Simulation summary

Formula & Symmetry & Method & Transverse speed of sound in a polycrystal [km/s] & Elastic Debye temperature [K] \\
\hline
La₄PtNi₂Pd & Pmm2 & DFT (r2SCAN) & 1.397 & 162.6 \\
ScAlTa₂O₈ & Cmmm & DFT-PBEsol & 3.903 & 581.7 \\
Cd5HgS5Se & Pm & Stillinger-Weber (force field) & 2.585 & 290.8 \\
Cd₆ZnHg₃Se₂Te₈ & Pm & PET-MAD-S 1.6 (machine-learned potential) & 1.470 & 153.0 \\
HfTiZr₆Pd₄ & I4mm & PET-OMAD-S (machine-learned potential) & 1.973 & 248.7 \\
Pd₈SeS & P4̄ & PET-MAD-S 1.6 (machine-learned potential) & 1.930 & 260.2 \\
In₈Si₃GeO₄ & C2 & SevenNet-l3i5 (machine-learned potential) & 1.375 & 162.9 \\
La₂PtSi & P2₁/m & DFT-PBEsol & 1.501 & 173.2 \\